DFT results

| compound | symmetry | system | functional | remark | result |
|---|---|---|---|---|---|
| Cu2ZnSiSe4 | Pmn21 | - | PBEsol | - | volume 20.7 Å³/atom |
| rhombohedral ordered In0.875Al0.125Sb | #160 | - | PBE0-1/3 | - | calculated smallest direct gap 1.416 eV |
| monoclinic ordered CaHf0.5Zr0.5P2 | #10 | - | HSE06 | - | calculated band gap 0.00 eV |
| trigonal CaInFeF6 | #149 | - | PBEsol+DMFT | - | largest lasting moment of a d shell in the paramagnet 4.840 μB; largest instantaneous moment of a d shell 4.856 μB |
| cubic MnCo2Al | #225 | (001) in-plane biaxial strain of +1.6%, no out-of-plane cell relaxation | HSE06 | doubtful | lowest optical phonon at the zone centre (negative if imaginary) 172.8 cm⁻¹ |
| trigonal Ba2SrAs2 | #164 | +0.75% (0001) biaxial strain | HSE06 | - | volume 36.8 Å³/atom |
| rhombohedral LaSI | #166 | - | r²SCAN+D3(BJ) | without LO-TO splitting | highest zone-center phonon 261 cm-1 |
| monoclinic NaSr2LaSe4 | #10 | -1% (001) biaxial strain | HSE06 | - | calculated smallest direct gap 2.232 eV |
| monoclinic La3BiO3 | #12 | - | HSE06 | - | calculated band gap 1.07 eV |
| InGaAl2Sb4 | Cm | - | DD-PBE0 | - | calculated band gap 0.74 eV |
| trigonal ZrSn2S4Se2 | #156 | under uniaxial strain of +3% in the [11-20] direction | rVV10 | - | energy relative to the unstrained cell 6.309 meV/atom; uniaxial stress, positive in tension 2.683 GPa |
| rhombohedral Ra2AsI | #166 | -3% strain along [11-20], no Poisson relaxation | r2SCAN | - | mean distance to the nearest neighbour 3.438 Å; shortest distance from As to its first shell of neighbours 3.323 Å; longest distance from As to its first shell of neighbours 3.363 Å |